A ruthenium atom occupying a silicon lattice site in β-carborundum (3C polytype, charge +1, spin 1/2, about D2d symmetry, nucleus: Si with 4 C at 1.88 to 1.89 Å, 5.35 Å from the atom with the most spin, mean of 4 alike) was studied in PBEsol on HSE06 geometries (remark: the isotropic part lacks core polarization), where its ²⁹Si isotropic hf coupling (Axx + Ayy + Azz)/3 equals -0.96 MHz and its ²⁹Si anisotropic HFCC A_aniso (A∥ = A_iso + 2A_aniso) equals -0.39 MHz.